Simulation summary

r2SCAN meta-GGA run on hexagonal lanthanum(III) oxide, vacancy-fluorine pair (V_La–F_O), q = -2, 4-fold coordinated O site, host O–La bond lengths 2.37–2.45 Å (remark: such values missed their lab check, which had only other elements) finished: initial-state La 3d core-level binding energy shift relative to the pristine crystal, averaged over 2 atoms at 3.1 Å from the defect center (lower value of 2 inequivalent site types at that distance) = -0.10 eV, La 3d BE shift vs. defect-free bulk in the initial-state approximation (single atom 3.1 Å from the defect centre, higher-valued of 2 environments at this distance) = -0.02 eV, initial-state La 3d core-level binding energy shift relative to the pristine crystal for an atom 3.5 Å from the defect center = -0.07 eV, initial-state La 3d core-level binding energy shift relative to the pristine crystal for an atom 4.5 Å from the defect center = 0.00 eV, mean initial-state La 3d binding energy shift of 2 atoms at 5.3 Å from the defect centre, relative to the pristine crystal = -0.46 eV